* β-Si$_{3}$N$_{4}$(0001) surface with 6.0 NH$_{2}$ and 6.0 NH groups per nm², In atom (in C2H6In; bonded to 2 C, and to 2 N of the surface) of the adsorbed product of the step N-H* + InMe3 → N-InMe2* + CH4, 0.67 nm⁻² coverage: r2SCAN+rVV10 (remark: the product may have lower forms) shortest bond length In-C 2.19 Å, longest bond length In-C 2.21 Å, shortest bond length In-N (to the surface) 2.17 Å, longest bond length In-N (to the surface) 2.41 Å, height above the adsorbate-free surface's top heavy atom 0.5 Å